DFT results

Crystal & System & Functional & Remark & Initial-state contribution to the Y 3d XPS binding-energy shift from the pristine crystal, averaged over 6 atoms 3.5 Å from the defect centre [eV] & Initial-state Y 3d BE shift vs. pristine bulk (one atom, 4.0 Å from defect center) [eV] \\
\hline
C-type yttria & Zr$_{\mathrm{Y}}$, +1 charge state, on the yttrium site with 6 oxygen neighbors between 2.25 and 2.33 Å & r2SCAN meta-GGA & such values missed their lab check, which had only other elements & 0.34 & 0.28 \\